Calculations on AgZn2 (C2/m) with DFT (r2SCAN) yield a nearest neighbours (Zn–Zn) of 2.66 Å and a nearest neighbours (Ag–Zn) of 2.73 Å.
Calculations on AgCu3F7 (#2) with r²SCAN shifted to the HSE06 gap yield a refractive index at 589 nm (at 27° from b) of 1.62, a refractive index at 589 nm (at 18° from c) of 1.68 and a refractive index at 589 nm (at 41° from a) of 1.78.